Compound	System	Theory	Remark	Result
α-cristobalite SiO<sub>2</sub>(101) slab terminated by 2.4 Me3SiO and 2.4 OH groups per nm² of surface	N atom (in C4H12N2Sn, which has no bond to the surface; bonded to 2 C and Sn; one of 2 alike) of reacted Sn(NMe2)4 (split into C4H12N2Sn (with no bond to the surface), C2H6N (on Si) and C3H9N (with CH3 from the slab, with no bond to the surface)), coverage 0.61 per nm²	HSE06 ΔSCF on r2SCAN+rVV10 geometries	its lab check passed, but had no case like this; one of several forms of this termination; other products may be lower	N 1s XPS peak position on a binding-energy scale zeroed at the adsorbate-free surface's vacuum level and calibrated with one measured line 401.89 eV
amorphous Si<sub>3</sub>N<sub>4</sub> (NH<sub>2</sub>: 4.3 nm⁻², NH: 4.3 nm⁻²)	N atom (bonded to 2 H and N; donating an H bond to N) of intact adsorbed N2H4, coverage 0.86 per nm²	PBEsol ΔSCF on r2SCAN+rVV10 geometries	its lab check passed, but had no case like this; one small patch, and a learned potential made the glass; the surface is metastable, as it has a lower form	N 1s XPS peak position on a binding-energy scale zeroed at the adsorbate-free surface's vacuum level and calibrated with one measured line 404.41 eV; N 1s core-level shift with respect to the substrate line 3.24 eV